First-principles data

Q: What does r2SCAN give for an In atom (bonded to 6 O; 3.51 Å from the defect) at an O vacancy (charge +2; the missing O was bonded to 2 In and 1 Ga; nearest metals In at 2.2 Å, In at 2.2 Å, Ga at 2.9 Å, In at 3.1 Å and Ga at 3.2 Å) in a-InGaO (In:Ga = 2:1) (remark: such values missed their lab check, which had only other elements; a learned potential made the glass)?
A: The indium-115 quadrupolar coupling C_Q is 150 MHz and the asymmetry parameter of the nuclear quadrupole interaction is 0.50.